Calculated properties

bare β-Ga2O3(010), surface Ga atom (bonded to 3 O, and to N of the adsorbate; level with the adsorbate-free surface's top heavy atom; one of 2 alike) beside the adsorbed product of the step Hf(NMe2)4 → Hf(NMe2)3* + NMe2*, coverage 0.73 per nm² by HSE06 ΔSCF on r2SCAN+rVV10 geometries (remark: its lab check passed, but had no case like this; the surface is metastable, as it has a lower form; the product may have lower forms) → ΔBE(Ga 2p3/2) vs. the substrate peak -0.38 eV
OH-terminated α-cristobalite SiO2(101) bearing 4.9 single Si–OH groups per square nanometer, Ga atom (bonded to O and 2 C, and to O of the surface) of intact adsorbed GaMe2(OiPr), coverage 0.61 per nm² by HSE06 ΔSCF on r2SCAN+rVV10 geometries (remark: not checked against measurements) → core-level Ga 2p3/2 binding-energy shift (relative to Ga bonded to O and 2 C in gaseous GaMe2(OiPr)) -0.27 eV
F- and NH-terminated amorphous Si3N4 (4.3 and 4.3 per nm², respectively), Ga atom (bonded to 3 C, and to N of the surface) of intact adsorbed GaMe3, coverage 0.86 per nm² by r2SCAN ΔSCF on r2SCAN+rVV10 geometries (remark: not checked against measurements; one small patch, and a learned potential made the glass; the surface is metastable, as it has a lower form) → Ga 2p3/2 binding energy shift relative to Ga bonded to 3 C in gas-phase trimethylgallium -2.21 eV, initial-state contribution to the Ga 2p3/2 core-level binding-energy shift relative to Ga bonded to 3 C in gaseous GaMe3 -1.06 eV, ΔEFS, final-state Ga 2p3/2 shift relative to Ga with 3 C neighbors in free Ga(CH3)3 -1.15 eV
bare GaAs(110), surface Ga atom (bonded to 3 As, and to N of the adsorbate; 0.2 Å below the adsorbate-free surface's top heavy atom; one of 2 alike) beside intact adsorbed Zr(NMe2)4, coverage 0.74 per nm² by r2SCAN ΔSCF on r2SCAN+rVV10 geometries (remark: its lab check passed, but had no case like this) → ΔBE(Ga 2p3/2) vs. the substrate peak -0.01 eV, ΔBE_initial(Ga 2p3/2) vs. substrate peak -0.26 eV, final-state (screening) contribution to the Ga 2p3/2 binding energy shift from the substrate line 0.25 eV
am-InGaZnO4 with a surface OH concentration of 6.9 per nm², surface Ga atom (bonded to 3 O, and to N of the adsorbate; 1.2 Å below the adsorbate-free surface's top heavy atom) beside the adsorbed product of the step O-Ti(NMe2)3* + H2O → O-Ti(NMe2)2(OH)* + HNMe2 (earlier: Ti(NMe2)4 binds at O-H and loses NMe2 as HNMe2), coverage 0.86 per nm² by HSE06 ΔSCF on r2SCAN+rVV10 geometries (remark: its lab check passed, but had no case like this; one small patch, and a learned potential made the glass; the surface is metastable, as it has a lower form; the product may have lower forms) → ΔBE(Ga 2p3/2) vs. the substrate peak 0.28 eV
GaN(0001), with OH on three in four of the top Ga atoms and H2O on the rest, surface Ga atom (bonded to 3 N, and to Cl of the adsorbate; 1.9 Å below the adsorbate-free surface's top heavy atom) beside reacted SiMe3Cl (split into C3H10OSi (with OH from the slab, with no bond to the surface) and Cl (on Ga)), coverage 0.95 per nm² by PBEsol ΔSCF on r2SCAN+rVV10 geometries (remark: its lab check passed, but had no case like this; the slab has an unscreened polarization field; the surface is metastable, as it has a lower form; the slab's own field lowers the top's lines by roughly 0.2 eV against the substrate's; other products may be lower) → ΔBE(Ga 2p3/2) vs. the substrate peak 0.10 eV
bare In0.5Ga0.5As(110), surface Ga atom (bonded to 3 As, and to O of the adsorbate; 0.6 Å below the adsorbate-free surface's top heavy atom) beside intact adsorbed H2O2, coverage 0.69 per nm² by PBEsol ΔSCF on r2SCAN+rVV10 geometries (remark: its lab check passed, but had no case like this; the alloy is an ordered stand-in; at best metastable, as a reacted form is lower) → ΔBE(Ga 2p3/2) vs. the substrate peak 0.13 eV
adsorbate-free Ta(110), Ga atom (in C2H6Ga; bonded to 2 C, and to 4 Ta of the surface) of the adsorbed product of the step GaMe3 → GaMe2* + Me*, coverage 0.81 per nm² by r2SCAN ΔSCF on r2SCAN+rVV10 geometries (remark: not checked against measurements; the product may have lower forms) → work-function-corrected Ga 2p3/2 core-level shift relative to Ga bonded to 3 C in gaseous GaMe3 (adsorbate-free surface Φ added) -2.13 eV, initial-state part of the Ga 2p3/2 shift (relative to Ga bonded to 3 C in gaseous GaMe3, after adding the adsorbate-free surface's work function) 1.20 eV, final-state (screening) part of the Ga 2p3/2 shift (relative to Ga bonded to 3 C in gaseous GaMe3, after adding the adsorbate-free surface's work function) -3.33 eV
hydroxyl-covered anatase TiO2(001) with a terminal OH density of 4.7 × 10¹⁴ cm⁻², Ga atom (in C2H6Ga; bonded to 2 C, and to 2 O of the surface) of the adsorbed product of the step O-H* + GaMe3 → O-GaMe2* + CH4, coverage 0.78 per nm² by HSE06 ΔSCF on r2SCAN+rVV10 geometries (remark: not checked against measurements; the real surface's full reconstruction is left out; the product may have lower forms) → Ga 2p3/2 binding energy shift relative to Ga bonded to 3 C in gas-phase trimethylgallium -0.85 eV
adsorbate-free Cu(111), Ga atom (in BrGa; bonded to Br, and to 3 Cu of the surface) of reacted GaBr3 (split into BrGa (on Cu) and 2 × Br (on Cu)), coverage 1.14 per nm² by RPBE ΔSCF on r2SCAN+rVV10 geometries (remark: not checked against measurements; other products may be lower) → EB(Ga 2p3/2) + Φ(adsorbate-free surface) − EB(Ga 2p3/2 of Ga bonded to 3 Br in gas-phase GaBr3) -3.96 eV